Simulation summary

r2SCAN predicts that Ba2ScAuO6 (Fm-3m) has a lowest optical phonon at the zone centre (negative if imaginary) of 120.6 cm⁻¹, a mean electronic relative permittivity of 5.913, a long-wavelength refractive index (mean over directions) of 2.432 and a birefringence (extraordinary less ordinary index) of 0.000.